Computed values

With DFT-HSE06, we obtain for the tetragonal CN$_{2}$Nb$_{2}$Ti (110) surface (I4/mmm) (film thickness 6.5 Å) a theoretical band gap of 0.0 eV.
Calculations on orthorhombic Cu$_{4}$GeSe$_{8}$SiZn$_{2}$ (Amm2) with DFT-HSE06 yield a median energy of the optical transitions of 5.641 eV.
Calculations on trigonal Al$_{2}$MgSi$_{2}$Sr (P$\bar{3}$m1) with DFT-HSE06 (remark: doubtful: it includes the strain energy of another functional's geometry) yield a formation energy of -0.2 eV/atom.
Calculations on the neutral Ag vacancy in tetragonal AgAl$_{7}$ (P4/mmm) (Al-rich case, periodic cell with 32 atoms) with DFT-HSE06 (remark: doubtful: it includes the strain energy of another functional's geometry) yield a formation energy of 0.6 eV.
Calculations on the tetragonal Ba$_{4}$ClSbTe$_{2}$ (100) surface (I4/mmm) (film thickness 10.3 Å) with N12 yield an electron affinity of 2.1 eV.
With DFT-HSE06, we obtain for B6AlInSb6As2 (Fmm2) (remark: doubtful: it includes the strain energy of another functional's geometry) an energy of mixing from B3AlSb3As and B3InSb3As in the Pmm2 structure of 2.850 meV/atom.
With r2SCAN+D3(BJ)-ATM, we obtain for the (001) surface of IrIn2O6 (Pnnm) (13.1 Å film) a work function of 5.0 eV.
With DFT-r2SCAN, we obtain for Fe2Co2Al (R-3m) a net magnetic moment of 1.7 μB/atom.
Calculations on a neutral Zn interstitial in Mg2Zn2S3Te (P3m1) (32-atom cell) with MS-B86bl (remark: doubtful) yield a net spin moment of the cell of 0.112 μB and a largest spin moment on one atom of 0.026 μB.
With MACE-MPA-0 (machine-learned potential), we obtain for tetragonal Pd$_{8}$Ti (I4/mmm) (remark: without LO-TO splitting) a highest zone-center phonon frequency of 191 cm-1.
With DFT (LDA), we obtain for the cubic cadmium polonide (110) surface (F$\bar{4}$3m) (film thickness 11.8 Å) an electron affinity of 4.5 eV.
With BEEF-vdW, we obtain for a substitutional Ca impurity at the Mg site in cubic MgPdRhZn (F$\bar{4}$3m) (1 of 8 replaced) (remark: doubtful) a substitution energy of 0.7 eV.
Calculations on a neutral O interstitial defect in rhombohedral As$_{6}$Ga$_{5}$In$_{2}$P (R3m) (supercell of 42 atoms) with DFT-HSE06 yield a theoretical widest gap near the Fermi level of 0.747 eV and a theoretical gap between filled and empty levels of 0.747 eV.
With DFT (LDA), we obtain for the tetragonal Ca$_{3}$Ga$_{2}$O$_{6}$ (101) surface (I4/mmm) (film thickness 11.1 Å) (remark: doubtful: it includes the strain energy of another functional's geometry) a surface energy of 1.0 J/m2.
With DFT-HSE06, we obtain for the neutral O vacancy (site 3 of 8) in monoclinic HfO$_{8}$Ti$_{2}$V (Cm) (supercell of 36 atoms) a mean outward shift of the defect site's first shell of neighbours of 0.434 Å and a largest shift of a host atom of 0.463 Å.
Calculations on a substitutional In impurity at the Ag site in rhombohedral AgMg$_{4}$SrZn$_{2}$ (R$\bar{3}$m) (1 of 4 replaced) with r2SCAN+D3(BJ)-ATM yield a density of states within about 0.4 eV of the Fermi level of 0.394 states/eV per atom.
With DFT-PBEsol, we obtain for tetragonal In$_{2}$SSi (P$\bar{4}$m2) a bulk modulus of 53 GPa.
With DFT (LDA), we obtain for a substitutional C impurity at the N site (site 3 of 3) in tetragonal ordered In$_{0.8}$Al$_{0.2}$N (I$\bar{4}$m2) (1 of 25 replaced) a net spin moment of the cell of 0.998 μB and a largest spin moment on one atom of 0.415 μB.
With r2SCAN-L, we obtain for MgCu3O4 (Pm-3m) (remark: doubtful: the cell and its end members may not have kept one structure) an energy of mixing from MgO and CuO in the Fm-3m structure of -18.91 meV/atom.
With DFT (LDA), we obtain for the monoclinic GeIrY$_{2}$ (010) surface (P2$_{1}$/m) (film thickness 8.2 Å) a theoretical band gap of 0.0 eV.
Calculations on the (001) surface of NiV2O6 (C2/c) (10.6 Å film) with DFT-HSE06 yield an ionization energy of 9.2 eV.
With DFT-HSE06, we obtain for the neutral Zr vacancy in trigonal dizirconium carbide (P$\bar{3}$m1) (C-rich case, periodic cell with 27 atoms) (remark: doubtful: it includes the strain energy of another functional's geometry) a formation energy of 3.9 eV.
With DFT-r2SCAN, we obtain for a neutral O interstitial defect in cubic LaMg$_{4}$Sr (F$\bar{4}$3m) (supercell of 24 atoms) a density of states within about 0.4 eV of the Fermi level of 0.716 states/eV per atom.
With DFT-r2SCAN, we obtain for the neutral O vacancy in cubic OY$_{3}$Zr (Pm$\bar{3}$m) (supercell of 40 atoms) a density of states within about 0.4 eV of the Fermi level of 1.140 states/eV per atom.